Simulation summary

IrNiGe4 (P4/mmm, no. 123) by MS0 -> D(E) averaged from about 0.2 eV below to about 0.2 eV above EF 0.276 states/eV per atom
MgPt5 (Cmmm, no. 65), uniaxial [100] strain of +0.75% by BLYP -> D(E) averaged from about 0.2 eV below to about 0.2 eV above EF 0.814 states/eV per atom
Ta2NbWRu2 (Cmmm, no. 65), P = 10 GPa by r2SCAN meta-GGA -> D(E) averaged from about 0.2 eV below to about 0.2 eV above EF 0.608 states/eV per atom
Mo5Al (Cmmm, no. 65) by r2SCAN meta-GGA -> D(E) averaged from about 0.2 eV below to about 0.2 eV above EF 0.905 states/eV per atom
IrPd3 (I4/mmm) by DFT (PBEsol) -> D(E) averaged from about 0.2 eV below to about 0.2 eV above EF 1.633 states/eV per atom, average vF 2.715 10⁵ m/s, direction-averaged ωp 5.480 eV, unscreened plasma energy in the basal plane 6.084 eV, Drude ħω_p (c-axis component) 4.008 eV, direction-averaged ρλ 6.227 10⁻¹⁶ Ω m²
LaCo (R-3m) by HSEsol -> D(E) averaged from about 0.2 eV below to about 0.2 eV above EF 0.591 states/eV per atom, average vF 2.295 10⁵ m/s
Ti2NbSn (P4/mmm, no. 123) by DFT-LDA -> D(E) averaged from about 0.2 eV below to about 0.2 eV above EF 0.767 states/eV per atom, average vF 3.415 10⁵ m/s
ScPdNiIn (F-43m) by r2SCAN meta-GGA -> D(E) averaged from about 0.2 eV below to about 0.2 eV above EF 0.532 states/eV per atom, average vF 5.811 10⁵ m/s, direction-averaged ωp 5.582 eV, direction-averaged ρλ 9.675 10⁻¹⁶ Ω m²
TiTa2W (P4/mmm, no. 123), in the unit cell of TiTa2Cr by revTPSS -> D(E) averaged from about 0.2 eV below to about 0.2 eV above EF 1.287 states/eV per atom, average vF 4.292 10⁵ m/s
Au2AgSn3In2 (P-4m2) by HSE06 hybrid DFT -> D(E) averaged from about 0.2 eV below to about 0.2 eV above EF 0.366 states/eV per atom
ScTaB4 (Immm) by HSE06 hybrid DFT -> D(E) averaged from about 0.2 eV below to about 0.2 eV above EF 0.105 states/eV per atom
NbNi2Zn3 (P4/mmm, no. 123) by HSE12s -> D(E) averaged from about 0.2 eV below to about 0.2 eV above EF 0.347 states/eV per atom
Zr3C2 (P-3m1, no. 164) by DFT (PBEsol) -> D(E) averaged from about 0.2 eV below to about 0.2 eV above EF 0.493 states/eV per atom, shear modulus (VRH average) 64.34 GPa, VRH-averaged elastic modulus E 168.8 GPa, c11 328.4 GPa, c12 97.87 GPa, c13 69.93 GPa
SnVS4 (R3m), on the lattice of SnMoS4 by DFT-LDA -> D(E) averaged from about 0.2 eV below to about 0.2 eV above EF 0.692 states/eV per atom, spin polarization P close to the Fermi level -18.73 %, largest atomic spin magnetic moment 0.254 Bohr magnetons
WVSiGe (Pmm2, no. 25) by vdW-DF-cx -> D(E) averaged from about 0.2 eV below to about 0.2 eV above EF 0.658 states/eV per atom
HfIrCo4 (F-43m, no. 216) by r2SCAN+rVV10 (remark: doubtful: the average over energy may be far from the value at the Fermi level itself, and can even change the other way) -> D(E) averaged from about 0.2 eV below to about 0.2 eV above EF 0.866 states/eV per atom, spin polarization P close to the Fermi level -43.93 %
Sc4NO3 (Pm-3m) by TPSS -> D(E) averaged from about 0.2 eV below to about 0.2 eV above EF 0.320 states/eV per atom
HfNiCuIn (F-43m) by DFT (PBEsol) -> D(E) averaged from about 0.2 eV below to about 0.2 eV above EF 0.421 states/eV per atom, average vF 4.391 10⁵ m/s, shear modulus (VRH average) 58.50 GPa, VRH-averaged elastic modulus E 155.5 GPa, c11 194.8 GPa, c12 129.8 GPa
BaPtBiO6 (P312, no. 149) by TM -> D(E) averaged from about 0.2 eV below to about 0.2 eV above EF 0.872 states/eV per atom
TiHfW2N4 (Pmm2) by optPBE-vdW -> D(E) averaged from about 0.2 eV below to about 0.2 eV above EF 0.298 states/eV per atom, spin polarization P close to the Fermi level -15.98 %, largest atomic spin magnetic moment 0.162 Bohr magnetons
FrNiH (Cmcm, no. 63) by DFT (PBEsol) -> D(E) averaged from about 0.2 eV below to about 0.2 eV above EF 0.409 states/eV per atom
Ti6Zn2As (P-62m, no. 189) by DFT-LDA -> D(E) averaged from about 0.2 eV below to about 0.2 eV above EF 1.105 states/eV per atom
Ba2Ni2In (R-3m, no. 166), P = 1 GPa by DFT (PBEsol) -> D(E) averaged from about 0.2 eV below to about 0.2 eV above EF 1.007 states/eV per atom
MgAgAs (P4/nmm, no. 129) by r2SCAN+rVV10 -> D(E) averaged from about 0.2 eV below to about 0.2 eV above EF 0.037 states/eV per atom
W2MoC2Si (Cm) by HSEsol+SOC -> D(E) averaged from about 0.2 eV below to about 0.2 eV above EF 0.177 states/eV per atom
Y2CuAgSn (Amm2, no. 38) by r2SCAN meta-GGA -> D(E) averaged from about 0.2 eV below to about 0.2 eV above EF 0.676 states/eV per atom
MnNi5 (Cmmm, no. 65) by AM05 -> D(E) averaged from about 0.2 eV below to about 0.2 eV above EF 1.227 states/eV per atom, spin polarization P close to the Fermi level -33.74 %, largest atomic spin magnetic moment 3.181 Bohr magnetons
Zn4SeTe3 (R-3m) by PBEsol+U -> D(E) averaged from about 0.2 eV below to about 0.2 eV above EF 0.432 states/eV per atom
Al5N2Sb3 (Imm2, no. 44) by DFT (PBEsol) -> D(E) averaged from about 0.2 eV below to about 0.2 eV above EF 0.255 states/eV per atom
Zr3MoRu2 (P4/mmm, no. 123) by LAK -> D(E) averaged from about 0.2 eV below to about 0.2 eV above EF 0.649 states/eV per atom
Nb3MoRu2 (Cmmm, no. 65), under biaxial strain of -0.75% in the (001) plane by DFT (PBEsol) -> D(E) averaged from about 0.2 eV below to about 0.2 eV above EF 0.742 states/eV per atom, energy difference ΔE with respect to the unstrained lattice 2.119 meV per atom, average of the two in-plane principal stresses (tension taken as positive) -2.799 GPa
NbVN2 (Imm2, no. 44), uniaxial [001] strain of -1.2% by r2SCAN meta-GGA -> D(E) averaged from about 0.2 eV below to about 0.2 eV above EF 0.108 states/eV per atom, energy difference ΔE with respect to the unstrained lattice 2.257 meV per atom, uniaxial stress (tension positive) -6.313 GPa